First-principles data

Ge₃SbTe₂ in No. 156 / DFT-r2SCAN / ρ_calc: 5.99 g/cm^3 / formation energy with respect to competing phases: 129 meV per atom / E_coh per atom: 3.06 eV per atom / electronic density of states at the Fermi level N(EF): 0.31 per eV per atom